Calculated properties

## monoclinic Cs2CuGaAt6 in Cm
r2SCAN+rVV10 results
net magnetic moment: 0.0 μB per atom

## BaSrIn2Se5 in I4/mcm
r²SCAN results
net magnetic moment: 0.0 μB per atom

## tetragonal VMo2Cr in P4/nmm
r²SCAN results
net magnetic moment: 0.0 μB per atom

## hexagonal ThHf2Fe9 in P6_3/mmc
r²SCAN results
net magnetic moment: 1.6 μB per atom

## LiZn3Sb5 in P-43m
r2SCAN+D4 results
net magnetic moment: 0.0 μB per atom

## rhombohedral NaBiMgIrO6 in R3
HSE06 results
net magnetic moment: 0.0 μB per atom

## cubic Ba2BiInO6 in Fm-3m
r²SCAN results
net magnetic moment: 0.0 μB per atom

## monoclinic Mo9O26Cl2 in Cm
r2SCAN+rVV10 results
net magnetic moment: 0.0 μB per atom

## orthorhombic Rh2SbTe6 in Pmn2_1
r2SCAN+rVV10 results
net magnetic moment: 0.0 μB per atom

## rhombohedral Sc2Pd5Bi3 in R-3m
r2SCAN+rVV10 results
net magnetic moment: 0.0 μB per atom

## hexagonal Zr3TiOs3Si2 in P-62m
r²SCAN results
net magnetic moment: 0.0 μB per atom

## tetragonal K3OsNb2O9 in P4/mmm
r²SCAN results
net magnetic moment: 0.0 μB per atom

## TlPb3Se3I in Pm-3m
r2SCAN+rVV10 results
net magnetic moment: 0.0 μB per atom

## trigonal ZnAl2SnO5 in P-3
r2SCAN+rVV10 results
net magnetic moment: 0.0 μB per atom

## fluorite-type PtGa2 in Fm-3m
PBEsol results
net magnetic moment: 0.0 μB per atom

## MnOsIrSn in F-43m
r²SCAN results
net magnetic moment: 0.0 μB per atom

## trigonal BiNbSb2Te6 in P3
r2SCAN+rVV10 results
remark: the magnetic order is undecided
net magnetic moment: 0.0 μB per atom

## monoclinic BaNi2HfO6 in C2
r2SCAN+U results
net magnetic moment: 0.0 μB per atom

## zircon-type HoCrO4
r2SCAN+U results
remark: 4f moments left out
net magnetic moment: 0.2 μB per atom

## monoclinic BiPtTiO6 in C2
r2SCAN+rVV10 results
net magnetic moment: 0.0 μB per atom

## monoclinic NiIn4C2 in Pm
r²SCAN results
net magnetic moment: 0.0 μB per atom

## trigonal SrMg2RuH8 in P-3m1
r²SCAN results
net magnetic moment: 0.0 μB per atom

## W4CrFePtCu in Pbcm
r²SCAN results
net magnetic moment: 0.1 μB per atom

## Y2Fe2O5F2 in I41/amd
r²SCAN results
net magnetic moment: 0.0 μB per atom

## tetragonal LaMn2SnBi5 in P4/nmm
r2SCAN+rVV10 results
net magnetic moment: 0.0 μB per atom

## monoclinic YAu3S3 in C2/c
r2SCAN+rVV10 results
net magnetic moment: 0.0 μB per atom

## Rb2TlInO4 in I-4
r²SCAN results
net magnetic moment: 0.0 μB per atom

## Ru3IrO8 in Immm
r²SCAN results
net magnetic moment: 0.0 μB per atom

## monoclinic CuAsF5 in P2_1
r2SCAN+rVV10 results
net magnetic moment: 0.0 μB per atom

## monoclinic Ta2VBi in Cm
r2SCAN+rVV10 results
net magnetic moment: 0.0 μB per atom

## wurtzite HgSe
r²SCAN results
net magnetic moment: 0.0 μB per atom

## orthorhombic NiCuSi2 in Pmmm
r²SCAN results
net magnetic moment: 0.0 μB per atom